Computed values

| Compound | Symmetry | System | Functional | Remark | Result |
|---|---|---|---|---|---|
| rhombohedral TaTiC2 | R-3m | (10-10) slab, 5.4 Å thick layer | LDA | - | density of electronic states g(E) within roughly 0.2 eV on either side of the Fermi level 0.631 states/eV per atom |
| AuCu3-type Bi3La | - | (111) slab, 5.8 Å thick layer | PET-MAD-S 1.6 (machine-learned potential) | - | surface energy γ 0.4 J m-2 |
| rhombohedral Fe6LiSiGe3 | R3m | - | PW91 | doubtful: it includes the strain energy of another functional's geometry | enthalpy of formation -0.2 eV per atom |
| orthorhombic SnNiCu2 | Pmmn | (100) slab, 4.3 Å thick layer | PW91 | - | calculated E_gap 0.0 eV |
| rhombohedral Sb2Te3 | - | Se-on-Te substitution (SeTe) (3-fold site), 1/21 substitution | PET-OMAD-S (machine-learned potential) | doubtful: it includes the strain energy of another functional's geometry | substitution energy -0.1 eV |
| trigonal Zn2MgTe3 | P3m1 | (11-20) slab, 4.4 Å thick layer | r2SCAN+rVV10 | - | electron affinity 2.8 eV |
| InGaO3 | Cm | neutral In vacancy (4-fold site), 30-atom cell, from the pure elements | PBE+D3 | doubtful: it includes the strain energy of another functional's geometry | formation enthalpy 7.1 eV |
| CsKBr2 | P-3m1 | - | PBE+D3(BJ) | doubtful: it includes the strain energy of another functional's geometry | enthalpy of formation -1.9 eV per atom |